Q: What does r2SCAN+rVV10 give for initially bare Si(111), with adatoms and rest atoms (2×2), after adsorbing 3.9 Br per nm² (1.53 nm² cell) (remark: from a provisional projection)?
A: The mean Br-Si ICOHP (added Br bonded to 1 Si) is -6.22 eV and the mean Br-Si bond order ICOBI (added Br bonded to 1 Si) is 0.90.